Calculated properties

- 16-formula-unit anatase TiO2 cell containing 1 La_Ti and 1 Cl_O, lowest arrangement found, stress-free, space group P1: DFT (PBEsol) (remark: not checked against measurements) lowest zone-center optical phonon frequency of the 48-atom cell without LO-TO splitting 36 cm^-1, highest Γ-point optical phonon frequency (48-atom cell, without LO-TO splitting) 928 cm^-1